DD-PBE0 predicts that H interstitial in low-density amorphous InGaZnO₄ (4.75 g/cm³) (168-atom sample no. 7) (remark: a learned potential made the glass; the activation energy is too high, to judge by measurements) has a long-range diffusion barrier relative to the most stable site, q = +1 of 1.65 eV. r2SCAN predicts that a-In-Zn-O (In:Zn = 5:1) containing an H_i defect (174-atom sample no. 3) (remark: a learned potential made the glass; the activation energy is too high, to judge by measurements; corrected for the glass's own relaxation) has a long-range diffusion barrier relative to the most stable site, q = +1 of 1.16 eV.